Computed values

According to r2SCAN + Landauer transport, the fcc Rh(111) / 1 atomic plane of bcc Mo(110) / fcc Rh(111) junction (written from the bottom layer up, lattice-matched with 6:5:6 surface cells, strains up to 3%, close-packed rows misoriented by 19° at the lower interface and 19° at the upper, upper lead a twin of the lower) (remark: this method missed its lab check on sharp joins of pure metals; an idealized interface; a layer is distorted or partly rebuilt; it has moments that may be an artifact) has a RA of 0.832 fΩ m², an average electron reflection coefficient of 65.1 % and an areal Landauer conductance of 0.7821 ×10¹⁵ S/m².